crystal  space group  theory  remark  top optical phonon [cm⁻¹]
MnCoZn₄  Immm, orthorhombic  PBEsol  without LO-TO splitting  264